PBEsol run on CrNbP (P-62m) finished: net spin moment = 0.05 μB per atom
r2SCAN run on NiMn2Cr (Fm-3m), point defect Co_Ni, 1 in 8 (remark: doubtful) finished: near-Fermi-level density of states (DOS, window half-width ≈ 0.4 eV) = 0.715 states/eV per atom, spin polarisation in the vicinity of the Fermi level = 8.97 %, total magnetic moment per cell = 43.77 μB, maximum site-projected spin moment = 3.379 μB
PBEsol run on CaYAgAl (F-43m), (110) surface, 10.2 Å film finished: surface energy = 0.93 J/m^2
HISS run on NiTi3, film with its surfaces parallel to the (001) planes, about 8 Å thick, with Fe for the outermost Ni finished: calculated band-gap energy = 0.00 eV
rev-vdW-DF2 run on Hf3S4Te2 (P3m1), point defect Zr_Hf (site 2 of 3), 1 in 12 finished: near-Fermi-level density of states (DOS, window half-width ≈ 0.4 eV) = 0.221 states/eV per atom
r2SCAN-L run on Ta5C2N3 (Cm), point defect Nb_Ta (site 5 of 5), 1 in 15 finished: near-Fermi-level density of states (DOS, window half-width ≈ 0.4 eV) = 0.473 states/eV per atom
PET-OMAD-S (machine-learned potential) run on SnTl2Te5 (Fmmm), neutral point defect Te_Tl (next to 12 Te and 2 Tl), 32-atom cell, from the pure elements finished: E_form = 1.52 eV
HSE06 run on Ti2HfO (Cmmm), (100) surface, 11.4 Å film finished: near-Fermi-level density of states (DOS, window half-width ≈ 0.2 eV) = 0.480 states/eV per atom
OFR2 run on Ga4Rh (P-421c) (remark: doubtful: it includes the strain energy of another functional's geometry) finished: formation enthalpy = -0.28 eV/atom
PBEsol run on Lu2S2Te (Immm), point defect P_S, 1 in 10 finished: substitution energy E_sub = 2.91 eV
SevenNet-l3i5 (machine-learned potential) run on NiNb2Si2 (Immm), neutral point defect V_Nb, 35-atom cell, from the pure elements finished: E_form = 2.19 eV
r2SCAN run on VCoO4 (C2/m), (100) surface, 5.5 Å film finished: ionization potential (IP) = 7.71 eV
HSE06 run on Al6PtBa (P4/mmm), neutral point defect Al_i, 32-atom cell, from the pure elements (remark: doubtful: it includes the strain energy of another functional's geometry) finished: E_form = 0.94 eV
PET-OMAD-S (machine-learned potential) run on Al2GaN3 (Immm) finished: V/N = 8.7 A^3/atom
MACE-MPA-0 (machine-learned potential) run on NbIr (P4/mmm), Gd substituting for Nb, 1 in 16 finished: substitution energy E_sub = 0.77 eV
HSE06 run on LaIr2GeP (P4/nmm), (100) surface, 6.2 Å film (remark: doubtful: it includes the strain energy of another functional's geometry) finished: surface energy = 1.29 J/m^2